Formula	Symmetry	Case	Method	Remark	Result
W3S4Se2	-	two-dimensional crystal	SCAN	doubtful	E_vac − E_VBM 5.42 eV
rhombohedral LaIr3	R-3m	+0.8% biaxial strain parallel to (0001)	PBEsol	-	volume per atom 18.3 Å³/atom
trigonal Ta2Si3C4Ge	P3m1	-	rev-vdW-DF2	-	DOS within ~0.2 eV of EF 0.466 states/eV per atom
orthorhombic WMo3Te8	Pmm2	-	LDA	-	K0 53 GPa